DFT results

Task: estimate the PBEsol result for randomly distributed Cu_W substitutional defects in tungsten [Im-3m] (concentration of 12.0 per 100 host sites).
Answer: typical Cu–Cu nearest-neighbor distance 2.90 angstrom, typical nearest-neighbor distance from Cu to W 2.67 angstrom and typical W–W nearest-neighbor distance 2.67 angstrom

Q: What does HSE06 on r2SCAN geometries give for an O atom (bonded to 2 In and 1 Zn; 2.53 Å from the defect) at an O vacancy holding two H (charge +2; as one H on metal and a hydroxyl; the missing O was bonded to 3 In; nearest metals In at 2.1 Å, In at 2.1 Å, In at 2.2 Å, In at 3.0 Å and In at 3.5 Å) in amorphous In-Ga-Zn-O (In:Ga:Zn = 4:1:1) (remark: such values missed their lab check; a learned potential made the glass; the structure isn't a minimum in HSE06)?
A: The ¹⁷O quadrupole coupling C_Q (eQV_zz/h) is 6.75 MHz.

Q: What does optB88-vdW on rev-vdW-DF2 geometries give for an ordered monolayer of the thiol C6H5F9S (R-SH → RS* + ½ H2, R = 1H,1H,2H,2H-perfluorohexyl) on bare Co(0001) surface (3.81 molecules/nm², 2 per cell) (remark: not checked against measurements; noisy by about 0.05 eV)?
A: The bare-surface work function Φ_0 is 5.23 eV.

Q: What does r2SCAN on HSE06 geometries give for an Au–Cr defect pair (Au_Si–Cr_i) in diamond cubic silicon [Fd-3m] (charge 0, spin 3/2, about C3v symmetry, nucleus: Au with 4 Si at 2.32 to 2.50 Å and 1 Cr at 2.61 Å, part of the defect, 2.61 Å from the atom with the most spin) (remark: transition-metal guests' couplings missed their lab check; may be spin-contaminated; sensitive to the k-mesh; the orbital term is left out, and may be large)?
A: The isotropic hyperfine parameter a for ¹⁹⁷Au is 26.2 MHz and the gold-197 anisotropic hf parameter b (A∥ = a + 2b) is 2.89 MHz.